Calculated properties

Within rev-vdW-DF2, silver at the chromium position in chromium silicon tritelluride (CrSiTe3) (space group R-3) (substituted fraction x = 1/6) (remark: doubtful: the moment doesn't fit the electron count, so bands are partly filled on this k-mesh) is found to have a calculated highest occupied to lowest unoccupied eigenvalue gap of 0.000 eV.
Within WC, a PbSn(001) slab (space group Pmma) (13.4 Å slab) (remark: doubtful: it includes the strain energy of another functional's geometry) is found to have a γ_surf of 0.70 J/m2.
Ge3SiC (space group Cm) was studied in PBE+D3(BJ) (remark: doubtful: it includes the strain energy of another functional's geometry), where its alloy formation enthalpy from the Cm parent compounds Ge3Si2 and Ge3C2 equals -1.625 meV per atom.
Hf substituting for Zr (site 4 of 4) in Zr2As3P (space group Pm) (25% Hf) was studied in r2SCAN, where its density of states within about 0.4 eV of the Fermi energy equals 0.153 states/eV per atom.